Simulation summary

When an O atom (bonded to 2 Ga and 1 Zn; 3.00 Å from the defect) at an O vacancy holding two H (charge +2; as one H on metal and a hydroxyl; the missing O was bonded to 2 Ga and 1 Zn; nearest metals Ga at 1.7 Å, Ga at 1.9 Å, In at 4.0 Å, Ga at 4.0 Å and Zn at 4.2 Å) in amorphous InGaZnO4 of low density (5.24 g/cm³) is calculated with LAK on r2SCAN geometries (remark: such values missed their lab check; a learned potential made the glass), the C_Q(¹⁷O) is 4.45 MHz.